Calculated properties

CsTlO2 (space group R-3m), (0001)-plane biaxial strain: -2.25%
functional: DFT-r2SCAN
static dielectric constant: 15

Al2BiSbO8 (space group Cmmm)
functional: DFT (LDA)
remark: doubtful
static dielectric constant: 13

SrZnO2 (space group P3121)
functional: r2SCAN+D3(BJ)
static dielectric constant: 14

Li4HgN2 (space group R-3m)
functional: DFT-PBEsol
static dielectric constant: 11

Ag3InGa2S6 (space group C2/m)
functional: DFT-r2SCAN
static dielectric constant: 12

Li3AuSe2 (space group R-3c)
functional: DFT-PBEsol
static dielectric constant: 12

Sr2OI2 (space group Ibam), (100)-plane biaxial strain: +2%
functional: r2SCAN+D4
static dielectric constant: 10

InAl3PAs3 (space group Pmm2), -2% [010] uniaxial strain
functional: r2SCAN+D3(BJ)-ATM
static dielectric constant: 11

SrAl2S4 (space group I422), +1.6% biaxial strain in the (110) plane, other dimensions held
functional: DFT-PBEsol
static dielectric constant: 10

Rb2LiOCl (space group P4/mmm)
functional: DFT-PBEsol
static dielectric constant: 9

pyrochlore Lu2Ti2O7
functional: DFT-r2SCAN
static dielectric constant: 275

NaSr2O6I (space group R-3)
functional: PBEsol+D3(BJ)
static dielectric constant: 12